At the r2SCAN meta-GGA level, B5As2Sb3 (space group Imm2) shows a volume per atom of 16 Å^3/atom. According to r2SCAN meta-GGA, WMoSc$_{2}$Mg$_{2}$O$_{8}$ (space group C2/m, No. 12) (at 15 GPa) (remark: not the ground state) has a maximum site-projected spin moment of 1.402 μB. At the r2SCAN meta-GGA level, GaLi$_{3}$ (space group Fm-3m, No. 225) (at 3 GPa) shows a near-Fermi-level density of states (DOS, window half-width ≈ 0.2 eV) of 0.354 states/eV per atom and an avg. Fermi velocity v$_{F}$ of 8.887 10⁵ m/s. At the DFT (PBEsol) level, Al$_{3}$CuTi (space group P3m1, No. 156) shows a wavenumber of the lowest-lying optical phonon at the Brillouin zone centre (negative if imaginary) of 133.9 1/cm. At the DFT (PBEsol) level, Mg3In2Se6 (space group R3) (remark: doubtful) shows an average high-frequency dielectric constant of 6.170 and a mean long-wavelength refractive index of 2.484. According to HSE06+D3(BJ), V2O5 (space group P-1) (+2% uniaxial strain along [100]) (remark: doubtful: the step to a band edge, which was taken from another method's bands, may not hold here) has a computed band-gap energy of 3.6 eV. In the lab, unstrained V2O5 (Pmmn) shows a band gap of 2.34 eV. According to GW (G₀W₀@PBEsol), AlLaLi$_{2}$O$_{4}$ (space group I-42m, No. 121) has a computed E$_{g}$ (direct) of 7.058 eV. At the revPBE0 level, Mg$_{3}$BN$_{3}$ (space group P4/mmm, No. 123) (+3% biaxial strain in the (001) plane) shows a computed band-gap energy of 1.7 eV. At the DFT (PBEsol) level, BaCsF$_{3}$ (space group R3c, No. 161) shows a G$_{H}$ of 10.96 GPa, a Hill-averaged Young's modulus of 29.41 GPa, an elastic modulus C$_{11}$ of 55.58 GPa, an elastic modulus C$_{12}$ of 32.04 GPa and an elastic modulus C$_{13}$ of 23.76 GPa. At the HSE06 hybrid DFT level, SrAgP (space group P-6m2) (remark: doubtful: it includes the strain energy of another functional's geometry) shows an E$_{form}$ of -0.8 eV per atom. At the r2SCAN meta-GGA level, InVHfC (space group P-3m1, No. 164) shows a resistivity ρ at 300 K of 48 micro-ohm cm. At the DFT (PBEsol) level, AlGaScN$_{3}$ (space group Imm2, No. 44) (-1.5% uniaxial strain along [010]) shows a volume per atom of 10 Å^3/atom.